Simulation summary

HSE06 gives a two-dimensional (2D) nanosheet of Sn1 Te2 Zn1 (remark: doubtful) an electron affinity of 4.43 eV.